Bi2MoO6 (Pca21): calculated and measured properties

### Density
| source | value | notes |
|---|---|---|
| expt. | 8.281 g/cm³ | koechlinite, X-ray density |
| expt. | 8.26 g/cm³ | γ, observed density |
| expt. | 8.28 g/cm³ | koechlinite, X-ray density |
| expt. | 8.25 g/cm³ | γ, koechlinite, X-ray density |
| DFT (PBEsol) | 8.24 g/cm³ | calculated |
| r2SCAN+U | 8.07 g/cm³ | calculated |
| DFT (r2SCAN) | 8.07 g/cm³ | calculated |
| r2SCAN+rVV10 | 8.36 g/cm³ | calculated |
| r2SCANh | 8.1 g/cm³ | calculated |